PBE predicts that trigonal TaPt3SSe7 [P3m1, No. 156] (remark: doubtful: it includes the strain energy of another functional's geometry) has a ΔE_f of -0.47 eV atom⁻¹. PBE predicts that a sheet of SnI2 has an ionisation energy of 5.77 eV. LDA predicts that cubic Pb2AlBiO6 [Fm-3m, No. 225] (at p = 12 GPa) has a calculated minimum vertical band gap of 0.637 eV. r2SCAN+D3(BJ)-ATM gives NaCl-type CaTe an ε_∞ (isotropic average) of 5.937, a mean long-wavelength refractive index of 2.437 and an extraordinary minus ordinary refractive index of 0.000. LDA predicts that Hg2SeTe [R3m] (on the lattice of Cd2SeTe) has a min. optical phonon freq. at Γ (imag. as negative) of 17.65 cm⁻¹. PBE gives monoclinic In2GaAl2N5 [Cm, No. 8] (remark: doubtful) a directionally averaged hole effective mass (harmonic mean) of 0.382 mₑ. PBE gives TaNb3C2N2 [C2/m] (+4.5% biaxial strain in the (100) plane) a density of states N(E) averaged over approximately E_F ± 0.2 eV of 0.405 states/eV per atom, a strain energy of 67.69 meV/atom and an average in-plane normal stress (+ tensile, − compressive) of 21.01 GPa. PW91 gives a sheet of WTe2 (-0.8% uniaxial strain in its plane, at right angles to a shortest lattice vector) an ionisation energy of 4.76 eV. vdW-DF gives cubic Rb2SiF6 [Fm-3m, No. 225] (+0.5% axial strain in the [111] direction) an atomic volume of 17.0 Å3/atom. MACE-MPA-0 (machine-learned potential) gives InAlN2 [Pmn21] (at 3 GPa) a min. optical phonon freq. at Γ (imag. as negative) of 97.42 cm⁻¹. HSEsol predicts that cubic Li3VS4 [P-43m, No. 215] has a calculated minimum vertical band gap of 3.248 eV. PBE+U predicts that KNiAlF6 [Imma] has a net magnetic moment μ of 0.00 μB/atom. PBE predicts that InAl2Sb3 [Cm] has a total energy with respect to the Cm configuration with 50% unlike-atom pairs of 7.317 meV/atom. MACE-MPA-0 (machine-learned potential) gives 10H-ZnS ((0001) in-plane biaxial strain of +1.6%) a strain energy of 4.664 meV/atom and an average in-plane normal stress (+ tensile, − compressive) of 2.245 GPa. PBE+U predicts that FeTl2F8 [P21/c] has a ΔE_f of -2.24 eV atom⁻¹. revPBE gives a two-dimensional structure of CoTe2 (biaxial in-plane strain ε = -1%) a WF of 4.74 eV. r2SCAN gives orthorhombic HgZn3Se2Te2 [Pmm2, No. 25] ((001) in-plane biaxial strain of +1%) a calculated minimum vertical band gap of 0.733 eV. vdW-DF-cx gives monoclinic HfPtSe4 [P2/m, No. 10] (remark: doubtful: the gap is so narrow that the bands may be crossed or inverted) a calculated bandgap of 0.03 eV. SevenNet-0 (machine-learned potential) predicts that orthorhombic MnPtNi2 [Pmm2, No. 25] ((001) in-plane biaxial strain of -2%) has a strain energy of 6.386 meV/atom and an average in-plane normal stress (+ tensile, − compressive) of -4.261 GPa. PBEsol gives monoclinic Cu2InAlO4 [C2/m, No. 12] (under +3% shear between [001] and [010]) a strain energy of 2.464 meV/atom and a shear stress τ of 2.229 GPa. optB86b-vdW gives tetragonal HgZnSiSe2S2 [P-4, No. 81] ((110) in-plane biaxial strain of +3%) a directionally averaged hole effective mass (harmonic mean) of 0.603 mₑ. PBE gives monoclinic CdSn5O6 [Cm, No. 8] a directionally averaged hole effective mass (harmonic mean) of 1.378 mₑ. PET-OMat-S (machine-learned potential) predicts that FeB-type TiSi ((001) in-plane biaxial strain of +3%, no out-of-plane cell relaxation) has a strain energy of 26.98 meV/atom and an average in-plane normal stress (+ tensile, − compressive) of 8.997 GPa. PBEsol predicts that Nb2CuAl [Pmmm] (-1% biaxial strain in the (001) plane) has a density of states N(E) averaged over approximately E_F ± 0.2 eV of 0.626 states/eV per atom, a mean Fermi velocity ⟨v_F⟩ of 3.931 10⁵ m/s, a strain energy of 2.109 meV/atom and an average in-plane normal stress (+ tensile, − compressive) of -2.364 GPa.